First-principles data

When MgFe2B2 (I4/mmm) is calculated with LDA (VWN) (remark: not the ground state), the calculated band gap is 0.0 eV.